DFT results

- HfZrCN (11-20) surface [P3m1], thickness t = 9.6 Å: optB88-vdW workfunction 3.85 eV
- TiW3 (010) surface [Cmmm], thickness t = 4.5 Å: DFT-PBE workfunction 4.65 eV
- Co2Cu2Al [Imm2], (110) surface, 4.1 Å film: DFT-PBEsol workfunction 4.83 eV
- D022-TiGa3 [I4/mmm], (100) surface, 5.6 Å film: DFT-PBEsol workfunction 4.38 eV